[VASP (PBE)] TiC/HfO₂ (1.8 nm)/SiO₂ (0.7 nm) with 3 N in the oxygen plane and 4 Al in the contact plane: threshold voltage = -0.0492 V, log10 of the gate leakage = -2.40 A/cm², channel charge = 12.0 10¹²/cm², effective work function = 4.16 eV
[VASP (PBE)] TiN/HfO₂ (1.8 nm)/SiO₂ (0.7 nm) with 3 N in the oxygen plane: threshold voltage = -0.00377 V, log10 of the gate leakage = -2.58 A/cm², effective work function = 4.20 eV